Calculated properties

oxidation of the Si–Si bond in the silicon cluster model SiH(SiH3)2-SiH3 by HO2⁻ in aqueous solution, 4 additional explicit water molecules, 1 M etchant, stepwise oxidation by PBE0-D3(BJ)/SMD//B3LYP-D4 (remark: this method missed its lab check; the change with temperature is unreliable) → log10(k_Eyring/s⁻¹) per bond at 80 °C with 1 mol/L etchant 4.7
nickel monoaluminide (NiAl) in Pm-3m, No. 221, randomly placed Ag atoms on Al sites, Al-site fraction 24%, overall site fraction 11.8/100 by LDA on PBEsol geometries → N(E_F) 0.48 states/(eV atom)
gaseous CrBr4, name: chromium tetrabromide by binary-encounter-Bethe (BEB) theory on G0W0 levels//ωB97X-D3(BJ) (remark: not checked against measurements) → peak total electron-impact ionisation cross-section 20.0 Å², electron kinetic energy at the ionisation cross-section peak (E_peak) 65 eV
rhodium silicide (RhSi) in Pnma, No. 62, Ca atom occupying a Rh lattice site, Δμ_i ≤ 0 and vacancy E_f ≥ 0 as the only bounds on the rich limits, no limits from other compounds by optB86b-vdW on r2SCAN geometries (remark: not checked against measurements) → defect formation energy of dissolved Ca, Rh-rich chemical potentials, bulk Ca reference 3.08 eV, defect formation energy of dissolved Ca, Si-rich chemical potentials, bulk Ca reference 1.51 eV
4H-SiC in P63mc, Mg on Si's site next to O on C's site, in its lowest form at each charge by HSE06 hybrid DFT (remark: not checked against measurements) → CTL (0/-1) referenced to the valence band edge, cell volume changed hydrostatically by -1.5% 3.057 eV, CTL (0/-1) referenced to the valence band edge, cell volume changed hydrostatically by +1.5% 2.926 eV, ε(0/-1) − E_VBM at -2% biaxial (001) strain 2.929 eV, ε(0/-1) − E_VBM at +2% biaxial (001) strain 2.891 eV, (0/-1) charge transition level above the VBM at -1% strain under uniaxial stress along [100], most favorable defect orientation 2.915 eV, (0/-1) charge transition level above the VBM at +1% strain under uniaxial stress along [100], most favorable defect orientation 2.947 eV
undercoordinated O with one Hf neighbor near the interface of amorphous HfO2 on monolayer WSe2, 1.2 Å into the amorphous HfO2 from interface 1, total charge 0, reaction: O-H → bare O + H on a nearby anion by HSE06+D3(BJ) + transition-state theory with a kT/h prefactor (remark: one path at one site in one model; not checked against measurements) → order of magnitude, log10(k/s⁻¹), of the forward rate with zero-point vibrational energy correction at 125 °C -8.6, order of magnitude, log10(k/s⁻¹), of the forward rate with zero-point vibrational energy correction at 400 °C 0.4
bare p(2×2) buckled-dimer (100) surface of silicon modified by adding 5.1 bromine atoms per square nanometer, recoil ejection of SiBr from the surface, single trajectory, recoil energy 17.2 eV, whole SiBr group kicked along the outward surface normal, 3 Si–Si bonds to the surface, group's Si atom 2.10 Å below the topmost atom, 1.18 nm² cell, 0 K by r2SCAN molecular dynamics → spin magnetic moment within the atom-centered spheres of the SiBr at 9.43 fs into the trajectory 0.00 μ_B, spin magnetic moment within the atom-centered spheres of the SiBr at 19.32 fs into the trajectory 0.00 μ_B, spin magnetic moment within the atom-centered spheres of the SiBr at 29.53 fs into the trajectory 0.00 μ_B, spin magnetic moment within the atom-centered spheres of the SiBr at 40.14 fs into the trajectory 0.26 μ_B, spin magnetic moment within the atom-centered spheres of the SiBr at 53.14 fs into the trajectory 0.18 μ_B, spin magnetic moment within the atom-centered spheres of the SiBr at 64.96 fs into the trajectory 0.20 μ_B
ferroelectric lithium niobate, Fe at an interstitial site by r2SCAN with HSE06 band edges (remark: a lower state may be missing; the guest may have taken a host atom's site; such peaks were too low in GaN) → luminescence band maximum for radiative capture of a hole by the defect with charge +2 2.47 eV